## InGaAsSb [P2221], Te substituting for Sb, 1 in 8
HSE06 results
remark: doubtful: it includes the strain energy of another functional's geometry
ΔE_sub: 0.18 eV

## magnesium carbide (MgC2), (110) film, around 14 angstroms thick, outermost carbon swapped out for silicon
HSE06 results
computed Eg: 2.46 eV

## Fe4Pt3Ni [P4/mmm]
PBEsol+DMFT results
largest long-lived d-shell local moment in the paramagnetic state: 2.627 μB
largest unscreened (instantaneous) d-shell local moment: 2.842 μB

## intermetallic Sc4CuAuAg6 [I4mm, no. 107]
SevenNet-0 (machine-learned potential) results
atomic volume: 18.6 Å3/atom

## Ta2Te3 [P21/m], sheet, 1 layer
r²SCAN+D3(BJ) results
average nearest-neighbor distance: 2.766 angstrom
z_max − z_min of the atomic positions: 4.088 angstrom
lattice parameter a: 3.558 angstrom
cell parameter along the b axis: 10.27 angstrom

## intermetallic Sc3Zr [Pmmn, no. 59]
MACE-MPA-0 (machine-learned potential) results
Voigt–Reuss–Hill shear modulus: 40.41 GPa
modulus of elasticity (Hill average): 96.23 GPa
Voigt-Reuss-Hill Poisson ratio ν_VRH: 0.191
polycrystalline longitudinal sound velocity: 5.132 km/s
polycrystalline transverse sound velocity: 3.172 km/s
Debye temperature from elastic constants: 364.3 K

## magnesium manganese oxide (Mg2MnO3) [C2/m, no. 12], In atom occupying a Mg lattice site, 1-in-8 replacement
r²SCAN results
lattice parameter a: 5.273 angstrom
cell parameter along the b axis: 3.047 angstrom
lattice parameter c: 7.616 angstrom
mean dopant–neighbour distance over the 6 closest atoms: 2.184 angstrom
atomic volume change ΔΩ/Ω0: 3.990 %

## Hf5Mo5Ge6 [P321]
r²SCAN+SOC results
near-Fermi-level density of states (DOS, window half-width ≈ 0.4 eV): 0.609 states/eV per atom

## Li4Si2SeS5 [Cm, no. 8]
r²SCAN results
atomic volume: 20.3 Å3/atom

## calcium yttrium zirconium phosphide (CaY2ZrP4) [P2/m, no. 10], Ti atom occupying an Y lattice site (site 2 of 2), 1-in-8 replacement
HSE06 results
near-Fermi-level density of states (DOS, window half-width ≈ 0.4 eV): 0.111 states/eV per atom

## intermetallic RuRh6Pd [P4/mmm, no. 123], neutral Rh vacancy (next to 2 Pd, 8 Rh and 2 Ru), cell size N_atoms = 32
r²SCAN results
near-Fermi-level density of states (DOS, window half-width ≈ 0.4 eV): 1.231 states/eV per atom

## W3S4Te2 [Cm, no. 8], Bi atom occupying a Te lattice site (site 1 of 2), 1-in-6 replacement
r²SCAN+D3(BJ) results
cell spin magnetic moment: 0.995 μB
max. atomic spin moment ms: 0.174 μB

## intermetallic Mg4CuGa [C2/c, no. 15], (001) face, film 4.8 angstroms in thickness
PBEsol results
computed Eg: 0.00 eV

## zirconium gallium nitride (Zr10Ga6N) [P-31m, no. 162]
MACE-MPA-0 (machine-learned potential) results
lowest q = 0 optical phonon frequency ν_opt (minus sign if imaginary): -41.70 cm^-1

## HfTi4Al2C3 [R3m], Zr substituting for Hf, 1 in 4
PBEsol results
near-Fermi-level density of states (DOS, window half-width ≈ 0.4 eV): 0.359 states/eV per atom

## Ti6WO12 [R-3], (10-11) surface, 11.3 Å film
r²SCAN results
remark: doubtful
max. atomic spin moment ms: 0.444 μB